DFT results

triclinic V4NaO10 (space group P-1, #2) by HSE06 -> theoretical band gap 1.9 eV
monoclinic Mn2Y2Si2C (space group C2/m, #12) by r²SCAN -> logarithmic derivative of the magnetic moment with respect to volume 1.67, hydrostatic bulk modulus 99.5 GPa
TiTa5Mo6 (space group Immm) by r²SCAN -> reflectivity (450 nm) 50 %, reflectivity (550 nm) 50 %, reflectivity (633 nm) 52 %, reflectivity (650 nm) 54 %
tetragonal Cu2BiYO2S2 (space group P4mm, #99) by r²SCAN shifted to the HSE06 gap -> refractive index in the long-wavelength limit 2.77, high-frequency relative permittivity 7.68, index of refraction at 589 nm 3.05, birefringence Δn at long wavelengths 0.073, refractive-index anisotropy at 589 nm 0.079, photon energy hν at the 1 per micron onset of direct absorption 1.85 eV